Within DFT-r2SCAN, an O vacancy with 2 N in place of 2 O beside it near the interface of amorphous HfO2 on amorphous Al2O3 (0.1 Å into the amorphous Al2O3 from interface 1) (remark: one site in one model; shallow levels aren't counted; the defect moves or rebonds away from this site; includes a wider rearrangement of the stack; a more oxidized form may be more stable) is found to have a stable defect charge at EF − EV = 0, with EV that of a-HfO2 of 6 e and a stable defect charge for the Fermi level at the bottom of the conduction band of amorphous HfO2 of -2 e.